free-standing (010) slab of antipolar orthorhombic (Pbca) Hf0.5Zr0.5O2 with 5 cation layers, indices in the a, b, c = 10.0, 5.2, 5.1 Å setting, Hf/Zr alternating plane by plane, adsorbate-free | r2SCAN+rVV10 (remark: not checked against measurements) | surface energy (mean of both faces) 2.08 J/m² | energy relative to the bulk monoclinic (P21/c) phase 681.8 meV per cation | energy of the crystal that it was cut from relative to the bulk monoclinic (P21/c) phase 21.6 meV per cation | magnitude of the difference between its faces' vacuum levels 0.88 eV
a free-standing (101) film of 8 cation layers cut from tetragonal (P42/nmc) ZrO2, indexed on a 3.6 × 3.6 × 5.2 Å cell, bare | r2SCAN+rVV10 (remark: not checked against measurements) | surface energy (mean of both faces) 1.46 J/m² | energy relative to the bulk monoclinic (P21/c) phase 320.3 meV per cation | energy of the crystal that it was cut from relative to the bulk monoclinic (P21/c) phase 60.9 meV per cation | magnitude of the difference between its faces' vacuum levels 0.00 eV
Sc1 Si1(110) surface (space group #63), outer planes as cut: Si/Sc/Sc/Si at depths of 0.0/1.0/2.1/3.1 Å, axes: 4.0 × 9.9 × 3.7 Å | r2SCAN+rVV10//rev-vdW-DF2 (remark: not checked against measurements) | surface energy 2.53 J/m²
freestanding (001)-oriented tetragonal HfO2 (P42/nmc) thin film with a thickness of 6 cation layers, Miller indices refer to a 3.6 × 3.6 × 5.2 Å cell, 1×2 supercell, clean surfaces | one-shot HSE06 on r2SCAN+rVV10 orbitals and geometries (remark: not checked against measurements; it may have no barrier to the lower form; only metastable) | surface energy (mean of both faces) 1.34 J/m² | energy relative to the bulk monoclinic (P21/c) phase 509.1 meV per cation
12-cation-layer α-Al2O3(10-10) slab (corundum, R-3c) in vacuum, reference cell for hkl: 4.8 × 4.8 × 13.0 Å, adsorbate loading per face: 6 HF per 62 Å² | LDA on r2SCAN+rVV10 geometries (remark: not checked against measurements) | surface energy (mean of both faces, relative to the crystal and free HF at 0 K) -1.37 J/m² | energy relative to the bulk α (corundum, R-3c) phase and free HF at 0 K -219.2 meV per cation | energy change from the bare film (per HF taken up, negative if favorable) -2.540 eV
free-standing (01-11) film of 6 cation layers cut from hexagonal (P-3m1) La2O3, indexed on a 3.9 × 3.9 × 6.1 Å cell, 2×1 cell, with 3 × (O replaced by NH) on each face per 55 Å² cell | r2SCAN on r2SCAN+rVV10 geometries (remark: not checked against measurements) | surface energy (mean of both faces, relative to the crystal and free NH3 and H2O at 0 K) 2.14 J/m² | energy relative to the bulk hexagonal (P-3m1) phase and free NH3 and H2O at 0 K 610.2 meV per cation | energy change from the bare film (per O replaced by NH, taking up NH3 and giving off H2O, negative if favorable) 1.585 eV
Si2 Zr1(130) surface (space group #63), outer planes as cut: Si/Si/ZrSi/Si at depths of 0.0/1.5/1.7/2.7 Å, axes: 3.7 × 14.8 × 3.7 Å | rev-vdW-DF2 (remark: not checked against measurements; the surface reconstructs far from this termination) | surface energy (at mid-range chemical potentials) 1.76 J/m² | surface energy (Si-poor limit) 1.79 J/m² | surface energy (Si-rich limit) 1.74 J/m²
unsupported (10-10) nanosheet of 6 cation layers taken from the wurtzite polymorph of ZnO (P6_3mc), lateral cell dimensions optimized, as-cut areas used, no adsorbates | LDA on r2SCAN+rVV10 geometries (remark: not checked against measurements) | surface energy (mean of both faces) 1.15 J/m² | energy relative to the bulk wurtzite (P63mc) phase 200.3 meV per cation | magnitude of the difference between its faces' vacuum levels 0.00 eV